Relaxed structures from a DFT study of a Si vacancy near the interface of SiO2 on Si0.75Ge0.25(110) strained to Si

They can include metastable forms and reference structures, such as a clean host or a free molecule. Learned potentials proposed many of the starting structures, and made any amorphous part.

A periodic cell (Ge24H6O73Si127, charge -1, net moment 1 μB), relaxed in HSE06:
230
Lattice="10.8886 0 0 0 11.5491 0 -0.1192 0.8476 31.2664" pbc="T T T"
Si 1.489 4.066 0.583
Si 1.476 0.293 0.677
Si 7.912 2.138 0.681
Si 2.841 6.011 0.711
Si 7.938 6.051 0.664
Si 1.441 7.872 0.688
Si 2.882 2.174 0.82
Si 2.704 9.851 0.761
Si 8.044 9.908 0.833
Si 6.604 0.191 0.874
Si 6.659 4.107 0.881
Si 6.682 8.006 0.877
Si 10.858 0.264 2.546
Si 9.464 2.166 2.51
Si -0.011 4.083 2.496
Si 9.459 5.982 2.502
Ge 10.87 7.907 2.601
Si 3.965 9.867 2.741
Si 9.505 9.883 2.651
Si 5.324 0.209 2.802
Si 4.029 2.146 2.828
Si 4 6.005 2.751
Ge 5.368 7.953 2.834
Ge 5.387 4.088 2.862
Si 8.134 2.146 4.526
Si 1.248 4.112 4.537
Si 8.176 5.997 4.542
Si 1.206 0.225 4.578
Si 6.756 0.242 4.634
Si 2.639 5.992 4.645
Si 1.269 7.887 4.641
Ge 8.153 9.849 4.641
Ge 2.583 2.155 4.679
Si 6.833 4.083 4.719
Si 6.782 7.888 4.724
Ge 2.607 9.85 4.673
Si 10.828 0.193 6.548
Si 9.474 6.036 6.512
Si 5.405 0.197 6.55
Ge 9.436 2.111 6.553
Ge 4.035 2.162 6.632
Si 5.448 4.087 6.616
Ge 10.838 4.091 6.558
Si 4.024 5.957 6.57
Si 5.379 7.9 6.625
Si 10.854 7.919 6.591
Si 4.037 9.841 6.598
Si 9.5 9.829 6.61
Si 6.745 11.744 8.447
Ge 1.305 0.234 8.522
Si 8.082 2.097 8.548
Ge 8.105 5.997 8.472
Si 1.349 7.926 8.512
Si 2.713 9.836 8.548
Si 8.125 9.838 8.514
Si 2.672 2.182 8.589
Si 1.203 3.991 8.616
Si 6.758 4.031 8.554
Ge 2.668 5.927 8.569
Si 6.729 7.948 8.553
Si 0.03 7.922 10.448
Si 9.531 9.791 10.41
Ge 5.438 11.802 10.434
Si 4.031 2.186 10.492
Si 4.111 6.015 10.488
Ge 9.526 5.974 10.457
Si 5.415 7.954 10.507
Si 4.049 9.852 10.493
Si 10.789 11.755 10.485
Si 10.655 3.867 10.573
Ge 5.513 4.058 10.595
Si 9.131 1.891 10.677
Si 7.146 0.569 12.105
Si 2.673 2.187 12.398
Si 1.269 4.072 12.391
Ge 2.656 6.034 12.363
Ge 8.119 6.055 12.438
Si 1.336 8.028 12.412
Si 6.75 8.03 12.445
Si 2.718 9.925 12.423
Ge 8.179 9.949 12.359
Si 1.32 11.812 12.373
Si 6.99 3.943 12.54
Ge 9.265 2.393 13.94
Si 5.644 0.452 14.128
Ge 10.803 0.411 14.303
Si 4.114 2.22 14.262
Si 5.47 4.127 14.315
Si -0.03 4.152 14.335
Ge 4.122 6.113 14.318
Si 9.575 6.123 14.319
Si -0.008 8.05 14.343
Si 9.512 9.947 14.349
Si 4.162 10.066 14.3
Si 5.434 8.098 14.386
Si 1.494 4.141 16.132
Si 2.824 2.208 16.222
Ge 8.274 2.277 16.181
Si 2.752 6.084 16.25
Ge 8.09 6.114 16.19
Si 8.095 9.973 16.229
Si 6.814 11.921 16.173
Si 6.766 4.137 16.259
Ge 1.376 8.061 16.314
Si 2.769 10.044 16.284
Si 1.342 11.933 16.265
Si 6.707 8.083 16.377
Si 0.232 4.242 18.046
Si 9.558 5.992 18.024
Si 9.696 2.39 18.12
Si 9.438 10.033 18.134
Si 5.495 11.853 18.132
Si 4.158 2.232 18.174
Si 5.48 4.166 18.214
Si 4.056 6.032 18.188
Si 10.705 8.042 18.197
Si -0.008 11.879 18.213
Si 5.284 8.007 18.34
Si 4.018 10.057 18.318
O 8.662 2.806 19.342
H 3.239 2.199 19.351
O 8.672 5.553 19.356
O 1.057 4.389 19.485
O 8.581 10.157 19.549
O 6.481 11.754 19.454
O 6.43 4.178 19.573
O 3.146 6 19.561
O 0.863 11.658 19.599
O 3.145 10.372 19.701
O 6.078 7.737 19.787
Si 8.009 4.178 19.901
Si 1.93 5.388 20.413
Si 7.45 10.904 20.416
Si 0.313 7.988 20.476
Si 1.791 10.719 20.531
O 1.119 9.314 20.948
O 1.049 6.619 20.972
H 9.89 8.02 21.152
Si 6.119 8.249 21.309
O 6.673 9.766 21.271
O 8.3 4.15 21.47
O 8.067 11.945 21.491
O 2.489 4.572 21.684
O 1.964 11.507 21.929
O 4.651 8.282 22.01
O 6.994 7.273 22.289
O 3.063 2.147 22.585
O 4.934 4.003 22.574
Si 3.337 3.729 22.734
Si 8.72 4.624 22.928
Si 7.687 0.858 22.986
O 6.587 2.031 23.011
O 9.175 6.184 23.012
Si 2.066 1.009 23.144
O 9.951 3.745 23.47
Si 8.099 7.301 23.49
O 0.687 1.704 23.639
Si 6.069 3.438 23.59
Si 4.462 8.375 23.612
O 8.43 8.888 23.683
O 9.015 1.302 23.766
O 7.352 4.402 23.791
O 7.021 11.181 23.767
O 3.231 9.327 23.991
Si 10.192 2.311 24.179
O 4.103 6.906 24.215
O 2.927 4.085 24.271
O 5.837 8.941 24.268
Si 7.239 9.741 24.415
O 2.672 11.813 24.456
H 0.421 9.207 24.783
O 0.809 10.079 24.852
O 5.333 3.297 25.038
Si 2.403 10.303 24.978
O 7.832 6.865 25.053
Si 3.888 3.821 25.555
Si 3.595 6.719 25.744
O 10.098 2.546 25.79
O 1.989 6.959 25.864
O 7.601 9.973 25.971
O 10.278 7.139 26.162
O 4.003 5.257 26.301
Si 8.79 6.478 26.302
O 9.033 4.882 26.354
H 6.635 0.728 26.515
O 3.249 2.711 26.523
O 2.894 10.063 26.511
O 4.35 7.858 26.588
Si 9.451 3.447 26.969
Si 0.8 7.041 26.954
Si 6.771 10.909 27.013
O 5.33 10.256 27.229
Si 4.073 9.281 27.301
O 8.136 2.799 27.67
O 8.108 7.033 27.655
O 1.383 1.316 27.832
O 0.89 5.787 27.94
O 1.005 8.326 27.894
Si 2.655 2.299 27.956
O 10.485 3.611 28.205
O 7.502 10.904 28.451
O 9.883 12.034 28.604
O 2.178 3.644 28.722
O 9.692 9.439 28.744
O 3.759 1.509 28.836
Si 0.797 4.472 28.846
O 3.849 8.876 28.856
Si 7.458 3.354 29.036
O 7.379 4.949 28.955
Si 7.406 6.545 29.021
Si 0.557 12.125 29.003
O 5.935 2.848 29.128
O 5.895 7.126 29.107
Si 0.366 9.188 29.083
Si 8.94 10.82 29.127
O 1.126 10.616 29.155
Si 4.795 2.064 29.944
Si 4.742 7.974 29.872
O 8.286 6.974 30.323
O 0.681 1.316 30.435
O 8.305 2.916 30.356
O 0.55 4.838 30.399
O 0.492 8.507 30.537
O 3.75 6.975 30.676
O 8.83 10.888 30.729
O 5.503 0.894 30.799
O 3.966 3.022 30.945
O 5.493 8.974 30.89
H 3.53 10.722 30.888
H 5.559 4.993 31.036

A periodic cell (Ge24H6O73Si127, charge -2), relaxed in HSE06:
230
Lattice="10.8886 0 0 0 11.5491 0 -0.1192 0.8476 31.2664" pbc="T T T"
Si 1.495 4.104 0.583
Si 1.49 0.332 0.683
Si 7.929 2.176 0.687
Si 2.85 6.049 0.721
Si 7.956 6.092 0.665
Si 1.456 7.913 0.695
Si 2.892 2.216 0.826
Si 2.721 9.892 0.77
Si 8.051 9.95 0.843
Si 6.615 0.236 0.896
Si 6.676 4.148 0.88
Si 6.695 8.045 0.881
Si 9.484 2.215 2.504
Si 0.003 4.136 2.492
Si 9.475 6.038 2.504
Si -0.011 0.315 2.555
Ge -0.001 7.963 2.609
Si 9.521 9.938 2.656
Si 5.344 0.258 2.831
Si 4.042 2.193 2.833
Si 4.013 6.057 2.755
Ge 5.385 8.004 2.837
Si 3.982 9.918 2.753
Ge 5.399 4.138 2.856
Si 8.155 2.207 4.513
Si 1.27 4.175 4.527
Si 8.189 6.06 4.542
Si 1.224 0.28 4.59
Si 2.654 6.061 4.647
Si 6.78 0.301 4.667
Ge 2.6 2.212 4.687
Si 6.849 4.142 4.706
Si 1.285 7.955 4.654
Si 6.804 7.959 4.726
Ge 2.634 9.914 4.691
Ge 8.182 9.909 4.655
Ge 9.463 2.175 6.526
Ge 10.862 4.166 6.539
Si 4.065 6.057 6.55
Si 9.482 6.101 6.515
Si 5.451 0.274 6.61
Si 10.842 0.25 6.558
Ge 4.061 2.224 6.636
Si 5.453 4.166 6.592
Si -0.012 7.971 6.612
Si 5.41 7.993 6.629
Si 4.055 9.929 6.63
Si 9.517 9.886 6.637
Si 6.784 0.289 8.539
Si 8.118 2.222 8.505
Si 1.322 4.122 8.534
Si 6.745 4.105 8.524
Ge 8.119 6.061 8.481
Si 1.369 7.984 8.545
Si 8.133 9.914 8.543
Ge 1.267 0.32 8.569
Si 2.677 2.236 8.574
Ge 2.784 6.016 8.58
Si 6.744 8.012 8.57
Si 2.695 9.907 8.57
Si 10.823 4.121 10.436
Si 10.703 0.422 10.524
Si 4.02 2.21 10.473
Si 4.234 5.946 10.523
Ge 9.517 6.12 10.486
Si 5.44 7.95 10.537
Si 0.008 8.059 10.461
Si 4.029 9.832 10.505
Si 9.504 9.964 10.461
Ge 5.373 11.795 10.485
Si 9.242 2.373 10.574
Ge 5.673 3.939 10.662
Si 6.759 0.526 12.418
Si 2.68 2.193 12.4
Si 7.441 2.913 12.378
Si 1.301 4.1 12.361
Ge 7.996 5.789 12.39
Ge 2.721 6.024 12.358
Si 1.335 8.006 12.41
Si 6.822 7.963 12.445
Si 2.67 9.919 12.428
Ge 8.104 10.012 12.4
Si 1.297 11.848 12.362
Ge 9.285 2.38 14.099
Si 5.7 3.846 14.14
Ge 4.28 5.902 14.239
Si 9.506 6.105 14.233
Si 4.074 2.157 14.307
Si -0.035 4.181 14.295
Si -0.039 8.002 14.327
Si 5.391 11.787 14.307
Ge 10.776 11.915 14.291
Si 5.439 7.985 14.356
Si 4.028 9.878 14.376
Si 9.482 9.914 14.352
Si 1.464 4.104 16.12
Si 2.77 2.171 16.239
Si 6.736 4.065 16.229
Si 2.822 5.983 16.169
Ge 8.079 6.039 16.154
Si 8.072 9.905 16.241
Si 6.752 11.827 16.231
Ge 8.215 2.195 16.268
Ge 1.354 7.942 16.29
Si 2.676 9.943 16.331
Si 1.299 11.886 16.265
Si 6.692 8.008 16.363
Si 0.2 4.203 18.035
Si 9.517 5.936 18.012
Si 9.423 9.971 18.135
Si 4.119 2.175 18.18
Si 9.683 2.331 18.156
Si 5.458 4.097 18.188
Si 4.048 5.967 18.16
Si 10.691 7.963 18.188
Si -0.032 11.823 18.222
Si 5.449 11.784 18.183
Si 5.271 7.944 18.327
Si 3.971 9.98 18.344
O 8.626 5.507 19.348
H 3.219 2.173 19.373
O 8.694 2.76 19.414
O 6.412 4.085 19.549
O 1.024 4.342 19.482
O 3.11 5.956 19.52
O 8.555 10.108 19.549
O 6.425 11.703 19.522
O 0.855 11.596 19.603
O 6.072 7.692 19.783
O 3.109 10.26 19.751
Si 7.983 4.13 19.901
Si 1.913 5.341 20.39
Si 7.437 10.852 20.432
Si 0.281 7.919 20.467
Si 1.751 10.648 20.549
O 1.045 6.57 20.98
O 1.034 9.267 20.991
H 9.851 7.922 21.133
Si 6.121 8.195 21.303
O 6.682 9.709 21.3
O 8.225 4.153 21.482
O 8.079 11.888 21.504
O 2.497 4.527 21.658
O 4.653 8.229 22.008
O 1.915 11.449 21.951
O 6.996 7.225 22.292
O 3.051 2.106 22.569
O 4.936 3.955 22.567
Si 3.337 3.69 22.715
Si 8.698 4.597 22.929
Si 7.691 0.818 22.991
O 6.602 2 23.013
O 9.176 6.148 23.03
Si 2.054 0.977 23.14
O 9.93 3.697 23.436
Si 8.101 7.273 23.488
Si 6.07 3.403 23.591
Si 4.472 8.344 23.607
O 0.678 1.671 23.65
O 8.437 8.864 23.664
O 9.018 1.248 23.785
O 7.348 4.37 23.819
O 7.009 11.149 23.773
O 3.26 9.324 23.974
Si 10.18 2.284 24.18
O 4.099 6.886 24.22
H 0.431 9.607 24.155
O 2.927 4.05 24.253
O 5.849 8.899 24.269
Si 7.245 9.707 24.41
O 2.66 11.78 24.45
O 5.325 3.258 25.033
O 0.848 9.881 24.971
Si 2.42 10.266 24.982
O 7.821 6.858 25.053
Si 3.883 3.798 25.542
Si 3.589 6.701 25.749
O 10.088 2.548 25.786
O 1.99 6.939 25.866
O 7.62 9.944 25.963
O 10.266 7.138 26.161
O 9.023 4.883 26.349
O 4.003 5.233 26.288
Si 8.786 6.481 26.303
O 3.244 2.696 26.517
O 2.914 10.065 26.512
H 6.649 12.252 26.483
O 4.344 7.84 26.595
Si 0.791 7.07 26.94
Si 9.451 3.454 26.97
Si 6.79 10.89 26.998
O 5.353 10.231 27.214
Si 4.085 9.271 27.301
O 8.1 7.046 27.649
O 8.139 2.807 27.676
O 1.384 1.335 27.838
O 0.875 5.82 27.941
O 1.009 8.348 27.888
Si 2.656 2.316 27.961
O 10.494 3.628 28.195
O 7.515 10.91 28.436
O 9.889 12.051 28.605
O 2.184 3.676 28.7
O 3.761 1.537 28.85
Si 0.799 4.5 28.838
O 9.701 9.456 28.755
O 3.86 8.889 28.859
Si 7.464 3.372 29.04
O 7.392 4.966 28.952
Si 7.412 6.563 29.024
Si 0.562 12.144 29.012
O 5.939 2.871 29.125
O 5.901 7.142 29.111
Si 0.378 9.207 29.083
Si 8.947 10.837 29.131
O 1.135 10.637 29.151
Si 4.756 7.996 29.882
Si 4.797 2.101 29.956
O 8.297 7.002 30.317
O 0.687 1.34 30.44
O 8.312 2.936 30.356
O 0.562 4.86 30.394
O 0.511 8.535 30.539
O 3.763 7.003 30.685
O 8.825 10.923 30.727
O 5.504 0.941 30.824
O 3.968 3.075 30.938
O 5.512 9.006 30.883
H 3.543 10.762 30.894
H 5.59 5.033 31.021

A periodic cell (Ge48H12O146Si255, charge +2), relaxed in HSE06:
461
Lattice="10.8886 11.5491 0 -10.8886 11.5491 0 -0.1192 0.8476 31.2664" pbc="T T T"
Si 1.508 15.647 0.548
Si 1.513 4.097 0.554
Si -2.924 6.085 0.638
Si -9.386 11.875 0.639
Si 1.496 11.874 0.638
Si -2.922 17.642 0.635
Si 2.865 6.041 0.682
Si 1.469 7.904 0.662
Si -8.156 9.887 0.724
Si 2.725 9.886 0.724
Si -2.955 13.721 0.659
Si 7.935 13.72 0.653
Si 2.86 17.592 0.679
Si 1.469 19.457 0.661
Si -4.182 8.038 0.849
Si 6.707 8.045 0.846
Si -2.825 9.941 0.809
Si 8.064 9.948 0.805
Si -7.983 13.757 0.791
Si 2.899 13.757 0.787
Si 6.685 15.691 0.849
Si -4.257 11.776 0.873
Si 6.628 11.779 0.867
Si -4.197 15.696 0.853
Si 0.003 0.311 2.516
Si -1.391 2.21 2.47
Si 0.018 4.128 2.461
Si -1.396 6.028 2.471
Si -0.004 11.855 2.516
Si -1.39 13.759 2.481
Si 0.012 15.681 2.456
Si -1.396 17.587 2.469
Ge 0.017 7.951 2.58
Si -1.351 9.925 2.62
Ge 0.017 19.513 2.578
Si -1.351 21.483 2.616
Si 4.029 6.053 2.719
Si -6.897 9.91 2.71
Si 3.984 9.914 2.708
Si 4.024 17.598 2.716
Ge -5.5 7.996 2.803
Ge 5.389 8.004 2.801
Si -5.542 11.803 2.801
Si 5.342 11.803 2.794
Si -6.835 13.735 2.803
Si 4.048 13.736 2.796
Ge -5.482 15.679 2.823
Ge 5.403 15.679 2.821
Si 1.282 4.17 4.492
Si -2.689 6.047 4.496
Si -9.656 11.825 4.549
Si 1.232 11.826 4.543
Si 8.157 13.749 4.468
Si -2.746 13.752 4.479
Si 1.282 15.716 4.478
Si -2.696 17.613 4.492
Si 2.675 6.046 4.609
Si 1.302 7.944 4.619
Ge -8.239 9.917 4.65
Ge -2.71 9.901 4.601
Ge 2.637 9.908 4.647
Ge 8.183 9.916 4.598
Si -4.101 11.84 4.632
Si 6.782 11.847 4.619
Ge -8.281 13.756 4.647
Ge 2.605 13.755 4.647
Si 2.661 17.603 4.602
Si 1.302 19.503 4.616
Si -4.072 7.941 4.679
Si 6.813 7.964 4.679
Si -4.026 15.694 4.675
Si 6.856 15.685 4.667
Si -0.042 0.251 6.51
Ge -1.428 2.174 6.479
Ge -0.025 4.155 6.493
Si -1.397 6.091 6.462
Si 4.086 6.052 6.516
Si -0.03 7.978 6.548
Si -0.049 11.785 6.505
Ge -1.411 13.722 6.511
Ge -0.034 15.719 6.476
Si 4.069 17.584 6.499
Si -1.398 17.658 6.454
Si -0.031 19.544 6.545
Si -5.465 7.971 6.578
Si 5.419 7.989 6.58
Si -6.801 9.904 6.58
Si -1.383 9.883 6.576
Si 4.062 9.924 6.576
Si -5.425 11.83 6.566
Si 5.46 11.812 6.562
Ge -6.82 13.765 6.599
Ge 4.079 13.76 6.581
Si -5.411 15.685 6.559
Si 5.47 15.699 6.559
Si -1.383 21.449 6.578
Ge -2.767 6.065 8.419
Si -2.835 13.737 8.429
Si 1.325 15.627 8.448
Ge -2.774 17.638 8.403
Si 1.323 4.117 8.48
Ge 2.711 6.058 8.474
Si -4.154 7.997 8.527
Si 1.324 8.011 8.475
Si 6.733 8.031 8.527
Si -8.155 9.882 8.504
Si -2.748 9.882 8.488
Si 2.715 9.885 8.523
Si 8.143 9.908 8.493
Ge -9.552 11.821 8.471
Si -4.103 11.79 8.53
Si 6.79 11.823 8.489
Ge 1.308 11.864 8.473
Si 8.125 13.744 8.467
Si -8.198 13.778 8.533
Si 2.72 13.772 8.533
Si -4.114 15.679 8.534
Si 6.773 15.653 8.492
Ge 2.706 17.616 8.483
Si 1.324 19.552 8.471
Si -1.404 2.197 10.389
Si -0.017 4.1 10.407
Ge -1.352 6.085 10.395
Si 4.063 6.105 10.43
Si 0.023 8.049 10.432
Si -1.415 9.932 10.419
Ge 5.409 11.818 10.444
Si 0.073 15.742 10.413
Ge -1.382 17.617 10.394
Si 4.073 17.626 10.427
Si 0.024 19.581 10.428
Si -1.387 21.455 10.409
Si -0.04 23.374 10.435
Si -5.466 7.986 10.481
Si 5.421 7.997 10.48
Si -6.87 9.85 10.472
Si 4.024 9.878 10.472
Ge -5.511 11.811 10.453
Si -0.048 11.828 10.459
Si -6.894 13.754 10.464
Si 4.017 13.754 10.468
Ge -5.498 15.682 10.466
Ge 5.423 15.674 10.459
Si -2.695 13.72 12.236
Si 1.309 4.107 12.346
Ge 2.669 6.07 12.349
Si 8.135 13.744 12.316
Ge 2.67 17.632 12.34
Ge -2.751 6.053 12.384
Si -4.156 7.978 12.436
Si 1.297 8.031 12.408
Si 6.735 8.01 12.432
Si -8.189 9.904 12.415
Ge -2.738 9.884 12.4
Si 2.692 9.904 12.406
Ge 8.164 9.906 12.387
Si -9.554 11.806 12.353
Si -4.087 11.837 12.363
Si 1.325 11.837 12.373
Si 6.776 11.841 12.4
Si -8.223 13.74 12.388
Si 2.697 13.733 12.397
Si -4.06 15.628 12.358
Si 1.32 15.624 12.38
Si 6.785 15.643 12.411
Ge -2.76 17.618 12.394
Si 1.293 19.573 12.408
Ge -1.368 2.219 14.247
Ge -1.339 13.763 14.193
Si 0.009 4.154 14.294
Si -1.358 6.063 14.307
Ge 4.118 6.06 14.307
Si -5.456 11.841 14.302
Si 5.423 11.825 14.32
Si -6.829 13.722 14.278
Si 4.065 13.72 14.307
Si -5.437 15.599 14.298
Si 5.428 15.62 14.324
Si 0.005 15.717 14.308
Si -1.358 17.628 14.309
Ge 4.094 17.605 14.333
Ge 0.018 23.334 14.346
Si -5.469 8.034 14.389
Si -0.026 7.976 14.355
Si 5.419 8.042 14.386
Si -6.85 9.924 14.371
Si -1.404 9.855 14.38
Si 4.021 9.934 14.382
Ge 0.018 11.77 14.363
Si -0.027 19.54 14.359
Si -1.405 21.42 14.377
Si 1.467 4.097 16.142
Si 2.745 6.025 16.25
Ge -2.813 6.056 16.191
Si -4.125 11.823 16.227
Si 6.756 11.828 16.249
Si -8.097 13.721 16.245
Ge -2.69 13.742 16.227
Si -4.139 15.641 16.237
Si 1.468 15.648 16.151
Ge -2.818 17.617 16.189
Si -2.817 9.899 16.256
Si 8.075 9.911 16.258
Si -9.523 11.854 16.324
Si 1.366 11.851 16.338
Si 2.786 13.719 16.258
Ge 8.202 13.743 16.265
Si 6.741 15.638 16.256
Si 2.728 17.589 16.267
Si -4.207 8.012 16.389
Ge 1.315 7.965 16.356
Si 6.68 8.03 16.387
Si -8.167 9.934 16.363
Si 2.711 9.922 16.37
Ge 1.31 19.529 16.362
Si -1.366 5.936 18.042
Si -1.367 17.496 18.04
Si 0.198 4.196 18.061
Si -1.206 13.88 18.145
Si 0.194 15.753 18.061
Si -1.212 2.329 18.17
Si 4.045 5.981 18.193
Si -0.223 7.97 18.241
Si -1.477 9.967 18.163
Si -5.422 11.796 18.193
Si -0.035 11.811 18.25
Si 5.453 11.795 18.207
Si -6.756 13.728 18.189
Si 4.121 13.729 18.208
Si -5.433 15.654 18.214
Si 5.451 15.654 18.226
Si 4.039 17.531 18.205
Si -0.227 19.532 18.246
Si -1.476 21.529 18.164
Si -0.024 23.366 18.249
Si -5.609 7.944 18.373
Si 5.277 7.948 18.371
Si -6.881 9.981 18.371
Si 3.996 9.98 18.377
O -2.28 5.496 19.34
O -2.271 14.302 19.325
O -2.284 17.05 19.335
H -7.683 13.718 19.358
H 3.19 13.721 19.373
O 8.645 14.301 19.379
O 1.047 4.339 19.476
O 3.119 5.949 19.544
O -4.432 11.728 19.5
O 6.437 11.73 19.519
O 1.043 15.89 19.476
O -2.347 10.113 19.554
O 8.537 10.131 19.552
O -10.027 11.589 19.611
O 0.847 11.595 19.615
O 6.401 15.647 19.573
O -4.49 15.657 19.567
O 3.107 17.514 19.552
O -7.751 10.306 19.738
O 3.115 10.293 19.74
O -4.801 7.679 19.798
O 6.085 7.684 19.795
Si -2.913 4.124 19.929
Si -2.914 15.673 19.913
Si 1.92 5.331 20.422
Si 1.913 16.882 20.428
Si 0.286 7.925 20.523
Si -3.455 10.866 20.454
Si 7.429 10.871 20.46
Si 0.291 19.479 20.526
Si -9.106 10.662 20.571
Si 1.765 10.662 20.575
O 1.035 6.557 20.981
O 1.075 9.262 20.975
O 1.019 18.101 20.988
O 1.105 20.804 20.968
H -1.034 7.948 21.174
H -1.026 19.525 21.184
Si -4.775 8.198 21.328
Si 6.112 8.198 21.326
O -4.238 9.722 21.279
O 6.656 9.719 21.284
O -2.61 4.132 21.485
O -2.807 11.904 21.502
O 8.078 11.907 21.509
O -2.582 15.657 21.464
O 2.497 4.512 21.671
O 2.498 16.06 21.67
O -8.933 11.468 21.944
O 1.95 11.47 21.945
O -6.25 8.229 22.003
O 4.636 8.231 22
O -3.89 7.229 22.291
O -3.895 18.772 22.287
O -7.811 13.653 22.576
O 3.078 13.654 22.577
O -5.945 15.517 22.561
O 4.945 15.518 22.57
Si -7.537 15.234 22.736
Si 3.352 15.235 22.738
Si -2.167 4.603 22.944
Si -2.16 16.147 22.926
O -1.705 6.161 23.01
Si -3.188 12.383 23.001
Si 7.699 12.383 23.009
O -4.279 13.562 23
O 6.61 13.564 23.015
O -1.707 17.707 22.99
Si -8.815 12.531 23.156
Si 2.073 12.532 23.157
O -0.935 3.714 23.456
Si -2.781 7.279 23.491
O -0.93 15.266 23.457
Si -2.783 18.821 23.483
O 0.698 1.688 23.634
Si -6.433 8.347 23.61
Si 4.454 8.346 23.608
O 0.699 13.237 23.637
Si -4.808 14.964 23.586
Si 6.079 14.965 23.6
O -2.462 8.869 23.662
O -2.464 20.412 23.658
O -3.531 4.387 23.808
O -3.87 11.159 23.766
O 7.018 11.155 23.77
O -1.858 12.822 23.772
O 9.031 12.817 23.781
O -3.53 15.936 23.781
O -7.661 9.303 23.978
O 3.226 9.303 23.977
Si -0.684 2.288 24.183
O 4.106 6.879 24.214
O -5.051 8.916 24.246
O 5.836 8.913 24.244
Si -0.685 13.838 24.181
O 4.109 18.429 24.217
O 2.941 4.052 24.266
O 2.935 15.603 24.266
Si -3.651 9.716 24.409
Si 7.238 9.71 24.407
O -8.209 11.786 24.461
O 2.681 11.786 24.46
O 0.805 10.067 24.838
H 0.397 20.748 24.842
O 0.804 21.614 24.835
H 0.396 9.203 24.855
Si -8.49 10.274 24.973
Si 2.4 10.275 24.974
O -5.54 14.828 25.032
O 5.339 14.825 25.041
O -3.042 18.392 25.044
O -3.044 6.853 25.052
Si -6.984 15.354 25.553
Si 3.896 15.355 25.556
Si 3.612 6.705 25.749
O -0.77 2.538 25.788
O -0.775 14.083 25.788
Si 3.61 18.256 25.751
O 2.011 6.961 25.871
O 2.008 18.515 25.867
O -3.288 9.945 25.964
O 7.601 9.936 25.963
O -0.589 7.155 26.144
O -0.591 18.699 26.142
O -1.816 4.887 26.345
O 4.014 5.24 26.299
Si -2.07 6.48 26.293
O -1.82 16.43 26.343
O 4.005 16.79 26.302
Si -2.071 18.024 26.289
O -8.002 10.03 26.503
O 2.89 10.031 26.503
H -4.225 12.271 26.485
H 6.662 12.265 26.471
O -7.613 14.246 26.526
O 3.259 14.247 26.525
O -6.513 7.846 26.587
O 4.378 7.846 26.584
Si 0.814 7.045 26.949
Si 0.812 18.594 26.946
Si -1.416 3.447 26.96
Si -4.112 10.904 26.992
Si 6.779 10.902 26.987
Si -1.418 14.993 26.96
O -5.563 10.27 27.204
O 5.33 10.267 27.207
Si -6.803 9.275 27.284
Si 4.088 9.274 27.284
O -2.749 7.04 27.644
O -2.753 18.585 27.639
O -2.742 14.359 27.657
O 8.145 14.362 27.651
O -9.486 12.865 27.821
O 1.395 12.863 27.823
O 0.891 5.787 27.929
O 1.011 8.326 27.9
O 0.894 17.332 27.922
O 1.008 19.872 27.901
Si -8.217 13.848 27.955
Si 2.664 13.846 27.955
O -0.39 3.601 28.205
O -0.392 15.149 28.203
O -3.389 10.902 28.437
O 7.505 10.912 28.43
O -1.003 12.041 28.576
O 9.893 12.047 28.576
O 2.192 3.646 28.72
O -1.196 9.444 28.742
O 2.187 15.191 28.726
O -1.195 21 28.738
Si 0.808 4.472 28.831
O -7.024 8.886 28.846
O 3.865 8.882 28.844
Si 0.806 16.021 28.829
O -7.12 13.066 28.855
O 3.764 13.063 28.85
O -3.491 4.965 28.959
Si -3.454 6.561 29.005
Si -10.324 12.134 28.984
Si 0.556 12.131 28.985
Si -3.409 14.917 29.021
Si 7.473 14.918 29.014
O -3.484 16.513 28.967
Si -3.453 18.11 29.004
O -4.961 7.148 29.101
Si 0.367 9.196 29.076
Si -1.947 10.83 29.103
Si 8.945 10.838 29.099
O -4.929 14.408 29.123
O 5.951 14.41 29.113
O -4.961 18.694 29.101
Si 0.366 20.748 29.074
O 1.124 10.625 29.163
O 1.129 22.175 29.157
Si -6.121 7.993 29.853
Si 4.769 7.992 29.852
Si -6.074 13.635 29.939
Si 4.811 13.635 29.933
O -2.571 6.998 30.307
O -2.559 14.478 30.346
O 8.322 14.478 30.337
O -2.569 18.553 30.305
O 0.564 4.852 30.387
O -10.205 12.884 30.417
O 0.671 12.884 30.418
O 0.558 16.407 30.383
O 0.493 8.521 30.538
O 0.49 20.078 30.538
O 3.787 6.99 30.667
O -2.048 10.923 30.709
O 8.841 10.93 30.704
O 3.783 18.54 30.664
O -5.374 12.474 30.819
O 5.515 12.474 30.809
O -5.381 8.999 30.877
O 5.51 9.002 30.873
H -7.318 10.754 30.864
H 3.565 10.757 30.865
O -6.886 14.614 30.939
O 3.997 14.61 30.936
H -5.305 16.581 31.017
H 5.583 16.58 31.007
